{"compound": "an As vacancy with added Cl near the interface of Al2O3 on cation-terminated In0.5Ga0.5As(001)", "system": "2.0 Å into the In0.5Ga0.5As from interface 1, the upper cation-terminated (001) face of In0.5Ga0.5As against Al2O3", "method": "HSE06", "remark": "one site in one model", "integrated spin density in charge state +2 [μB]": 0.00, "d_min of the Cl atom (bond to Ga, q = +2) [Å]": 2.475, "atomic charge of Cl in the intrinsic atomic orbital basis, charge state +2 [e]": -0.22}
{"compound": "Si vacancy near the interface of a SiO2 layer on 4H-SiC(1-100)", "system": "site bonded to 3 C + 1 O, 4H-SiC region, 0.2 Å from interface 2", "method": "HSE06", "remark": "one site in one model; a broken-symmetry spin state", "integrated spin density in charge state -1 [μB]": 1, "shortest O-C distance across the vacancy in charge state -1 [Å]": 3.18, "maximum on-site spin moment from Hirshfeld partitioning, on C, charge state -1 [μB]": 0.61}
{"compound": "substitutional silicon (Si_Ga) near the interface in an amorphous SiO2-on-InGaZnO4 stack, both layers amorphous", "system": "distance to interface 2 = 0.7 Å, in a-InGaZnO4, O coordination number 4", "method": "HSE06", "remark": "one site in one model", "integrated spin density in charge state +1 [μB]": 0.00, "d_min of the Si atom (bond to O, q = +1) [Å]": 1.612, "atomic charge of Si in the intrinsic atomic orbital basis, charge state +1 [e]": 1.76}
{"compound": "an In vacancy near the interface of pseudomorphic In0.5Ga0.5As on InP(001)", "system": "5.1 Å into the In0.5Ga0.5As from interface 1, at a site bonded to 4 As", "method": "HSE06", "remark": "one site in one model; the defect moves or rebonds away from this site", "integrated spin density in charge state +1 [μB]": 0.00, "shortest As–As internuclear distance across the vacancy with defect charge q = +1 [Å]": 2.47}
{"compound": "substitutional indium (In_Al) near the interface in an amorphous Al2O3-on-In3GaZn2O8 stack, both layers amorphous", "system": "distance to interface 2 = 2.0 Å, in a-Al2O3, O coordination number 4", "method": "HSE06", "remark": "one site in one model", "integrated spin density in charge state 0 [μB]": 0.00, "d_min of the In atom (bond to O, q = 0) [Å]": 2.026, "atomic charge of In in the intrinsic atomic orbital basis, charge state 0 [e]": 1.27}
{"compound": "O vacancy plus N close to the interface between monoclinic-phase HfO2(001) and amorphous SiO2", "system": "2.5 Å from interface 1 in m-HfO2", "method": "HSE06", "remark": "one site in one model", "integrated spin density in charge state +2 [μB]": 1, "d_min of the N atom (bond to O, q = +2) [Å]": 1.337, "atomic charge of N in the intrinsic atomic orbital basis, charge state +2 [e]": -0.31, "maximum on-site spin moment from Hirshfeld partitioning, on N, charge state +2 [μB]": 0.59}
{"compound": "V_Si near the SiO2/Si(001) interface, model 3", "system": "0.5 Å into Si from interface 1, 4-fold Si-coordinated site", "method": "HSE06", "remark": "one site in one model", "integrated spin density in charge state -1 [μB]": 1, "shortest Si–Si internuclear distance across the vacancy with defect charge q = -1 [Å]": 2.50, "maximum on-site spin moment from Hirshfeld partitioning, on Si, charge state -1 [μB]": 0.22}